{"formula": "Sc2InGaN4", "sg": "Pm, #6", "case": "on the lattice of Sc2InAlN4", "xc": "PBE0", "lowest zone-center optical phonon frequency (negative if imaginary) [cm^-1]": 108.2}
{"formula": "WMoRu", "sg": "P4/nmm, #129", "xc": "PBEsol", "lowest zone-center optical phonon frequency (negative if imaginary) [cm^-1]": 86.34}
{"formula": "BaCaAuAs", "sg": "F-43m, #216", "xc": "PET-OMAD-S (machine-learned potential)", "lowest zone-center optical phonon frequency (negative if imaginary) [cm^-1]": 59.83, "mean phonon thermal conductivity κph at a temperature of 300 K [W/mK]": 0.546, "mean κ_lat of the monoisotopic crystal at T = 300 K [W/mK]": 0.547}
{"formula": "MgYGaSn", "sg": "Pmmm, #47", "xc": "MACE-MPA-0 (machine-learned potential)", "lowest zone-center optical phonon frequency (negative if imaginary) [cm^-1]": 76.83}
{"formula": "In4AsP3", "sg": "Pm-3m, #221", "case": "-1% uniaxial strain along [110]", "xc": "PET-OMat-S (machine-learned potential)", "lowest zone-center optical phonon frequency (negative if imaginary) [cm^-1]": 27.15}
{"formula": "Ir2Hg5", "sg": "C2/m, #12", "xc": "PBEsol", "lowest zone-center optical phonon frequency (negative if imaginary) [cm^-1]": 40.69}
{"formula": "YSc3Ga2N6", "sg": "P2/m, #10", "xc": "SevenNet-0+D3(BJ) (machine-learned potential)", "lowest zone-center optical phonon frequency (negative if imaginary) [cm^-1]": 66.16}
{"formula": "Ba2TaSnO6", "sg": "P4/mmm", "xc": "MACE-MPA-0 (machine-learned potential)", "lowest zone-center optical phonon frequency (negative if imaginary) [cm^-1]": -57.82}
{"formula": "Cd2ZnSTe2", "sg": "Cm", "xc": "PBEsol", "lowest zone-center optical phonon frequency (negative if imaginary) [cm^-1]": 40.78, "mean phonon thermal conductivity κph at a temperature of 300 K [W/mK]": 5.362, "mean κ_lat of the monoisotopic crystal at T = 300 K [W/mK]": 5.475}
{"formula": "VPt2S6", "sg": "C2/m, #12", "xc": "r²SCAN+D3(BJ)", "remark": "doubtful: the run may have ended in a false, metastable or unconverged electronic or spin state", "lowest zone-center optical phonon frequency (negative if imaginary) [cm^-1]": -459.7}
{"formula": "silver(I) dicyanamide", "sg": "Pnma, #62", "xc": "PBEsol", "lowest zone-center optical phonon frequency (negative if imaginary) [cm^-1]": -35.61, "mean high-frequency relative permittivity": 3.677, "long-wavelength index of refraction (isotropic average)": 1.917}
{"formula": "CuSn2GaO4", "sg": "C2/m", "case": "+1% uniaxial strain along [001]", "xc": "PBEsol", "lowest zone-center optical phonon frequency (negative if imaginary) [cm^-1]": 81.17}
{"formula": "TaW6", "sg": "R-3m, #166", "xc": "HSE12s", "lowest zone-center optical phonon frequency (negative if imaginary) [cm^-1]": 146.5}
{"formula": "Mg2YPt2", "sg": "I4/mmm", "xc": "HSE06", "lowest zone-center optical phonon frequency (negative if imaginary) [cm^-1]": 82.97}
{"formula": "CaLa2Te3", "sg": "P-3m1, #164", "xc": "HSE06", "lowest zone-center optical phonon frequency (negative if imaginary) [cm^-1]": 71.76}
{"formula": "In2O3", "sg": "Pbcn", "case": "+3% biaxial strain in the (010) plane, other dimensions held", "xc": "PET-OMat-S (machine-learned potential)", "lowest zone-center optical phonon frequency (negative if imaginary) [cm^-1]": 88.67}
{"formula": "wurtzite zinc monoxide", "sg": "P63mc, #186", "case": "-1% uniaxial strain along [1-100]", "xc": "PBEsol", "lowest zone-center optical phonon frequency (negative if imaginary) [cm^-1]": 87.04, "mean phonon thermal conductivity κph at a temperature of 300 K [W/mK]": 46.57, "κL (⊥ c, 300 K) [W/mK]": 44.78, "c-axis phonon thermal conductivity κph at T = 300 K [W/mK]": 50.17, "mean κ_lat of the monoisotopic crystal at T = 300 K [W/mK]": 51.73, "observed": "unstrained ZnO (P63mc): thermal conductivity = 0.6 W/(cm K), thermal conductivity = 54 W/(m K) (single crystal, along c, 300 K); unstrained ZnO (wurtzite, P63mc): thermal conductivity = 60 W/(m K) (in the basal plane)"}
{"formula": "AgCdBi", "sg": "C2/m, #12", "xc": "PBEsol", "lowest zone-center optical phonon frequency (negative if imaginary) [cm^-1]": 33.27}
{"formula": "Zr2CoNi", "sg": "P21/m, #11", "xc": "r²SCAN", "lowest zone-center optical phonon frequency (negative if imaginary) [cm^-1]": 91.42}
{"formula": "BTeF", "sg": "Amm2, #38", "xc": "HSE06+D3", "lowest zone-center optical phonon frequency (negative if imaginary) [cm^-1]": 51.37}
{"formula": "Lu2CCl2", "sg": "R-3m, #166", "case": "at 1.5 GPa", "xc": "r²SCAN+D3(BJ)", "lowest zone-center optical phonon frequency (negative if imaginary) [cm^-1]": 94.68}
{"formula": "Pb3Se4", "sg": "Pbam, #55", "xc": "PBEsol", "lowest zone-center optical phonon frequency (negative if imaginary) [cm^-1]": 22.30}
{"formula": "Ga2Al3N5", "sg": "R3m", "case": "at 6 GPa", "xc": "r²SCAN", "lowest zone-center optical phonon frequency (negative if imaginary) [cm^-1]": 99.15, "mean phonon thermal conductivity κph at a temperature of 300 K [W/mK]": 152.7, "κL (⊥ c, 300 K) [W/mK]": 185.7, "mean κ_lat of the monoisotopic crystal at T = 300 K [W/mK]": 165.2}
{"formula": "SnGeSe4", "sg": "Cmmm", "xc": "HSEsol", "lowest zone-center optical phonon frequency (negative if imaginary) [cm^-1]": -95.27}